First-principles data

| compound | space group | theory | frequency of the lowest Γ-point optical mode (negative values denote imaginary frequencies) [cm^-1] |
|---|---|---|---|
| CrAlF₆ | R3̄ | hybrid DFT (HSE06) | 101.5 |
| VHfS3Se | P3m1 | r2SCAN+D3(BJ) | 23.83 |